Sc4N2Se3 [C2/m] / PET-OMAD-S (machine-learned potential) / VRH shear modulus G: 50.16 GPa / polycrystalline Young's modulus (Hill): 125.4 GPa / Poisson's ratio (Voigt–Reuss–Hill average): 0.250 / longitudinal wave speed cL in a polycrystal: 5.833 km/s / transverse sound velocity vt of the polycrystalline aggregate: 3.366 km/s / Debye temperature from elastic wave velocities: 420.4 K
Ti2NbSn [Ama2], neutral titanium vacancy (V_Ti) (site 1 of 2), simulation box of 32 atoms / optB88-vdW / DOS within ~0.4 eV of EF: 1.296 states/eV per atom
Rb2K2CdBi2 [R-3m], thallium atom occupying a cadmium lattice site (Tl_Cd), 1 out of 4 / PET-MAD-S 1.6 (machine-learned potential) / substitution energy: 0.67 eV
SrAl6HfO12 [C2], neutral aluminum vacancy (V_Al) (site 4 of 4), simulation box of 40 atoms / DFT-HSE06 / average nearest-neighbor outward relaxation at the defect site: -0.118 angstrom / maximum atomic displacement in the host lattice: 1.658 angstrom